| compound | space group | system | functional | result |
|---|---|---|---|---|
| Al3 Cu1 Ni1 Pt1 | P3m1, #156 | neutral platinum-site vacancy (VPt), 36-atom cell, from the pure elements | r2SCAN+SOC | formation energy 2.38 eV |
| Bi1 Lu1 O6 Sr2 | R$\bar{3}$, #148 | - | r2SCAN meta-GGA | lattice parameter a 5.953 Å; lattice parameter c 14.35 Å |